Calculated properties

Within harmonic transition-state theory on RPBE//rev-vdW-DF2, the reaction cyclo[C(CH2CH3)(O)CHCHCHCHCH]* → PhEt* + O* on Mo(110) (PhEt: ethylbenzene) is found to have a log10(k_f/s⁻¹) at 200 °C of 11.1, a log10(k_f/s⁻¹) at 300 °C of 11.5, a log10(k_f/s⁻¹) at 400 °C of 11.7 and a log₁₀(k_−1/s⁻¹), reverse step, per site with θ = 1 for each reacting adsorbate, T = 300 °C of -5.8.